Calculated properties

trirutile Bi2MgO6, temperature: 300, grain: 50 | Boltzmann equation in PET-MAD, on a structure that the potential relaxed and DFT didn't | direction-averaged κL for 50 nm grains at 300 K from the phonon BTE with an MLIP: 5.80 W/(m·K)
Rb4ThSe8 (I-4, tetragonal) | the Bethe-Salpeter equation (on r²SCAN's bands) | BSE binding energy of the lowest singlet exciton: 1.195 eV | energy difference ΔE between the first non-dark singlet state and the lowest singlet state: 148 meV | singlet–triplet exchange splitting of the lowest exciton: 435.6 meV
CuGaSi2As4 (Pc, monoclinic), (0 1 0)-oriented surface | r2SCAN | VBM depth below vacuum: 5.02 eV
Cu2GaAlO4 (P-3m1, trigonal) | an optimally tuned hybrid (PBE-based) | tuned short-range Hartree–Fock exchange fraction: 27.0 % | spread of the Wannier function used for tuning: 0.72 Å²